Computed values

Ca+Sn co-substituted rocksalt AlN (cation-site fractions: 12.5% Ca, 12.5% Sn), fully relaxed Al36Ca6Sn6N48 supercell, one special quasi-random structure; r2SCAN+rVV10; effective coordination of N atoms: 5.4; mean bond length of nitrogen atoms: 2.081 Å
zb-AlN:Be,Zr with Be on 16.7% and Zr on 16.7% of cation sites, fully relaxed Al32Be8Zr8N48 supercell, one special quasi-random structure; r2SCAN+rVV10; effective coordination of N atoms: 3.9; mean bond length of nitrogen atoms: 1.906 Å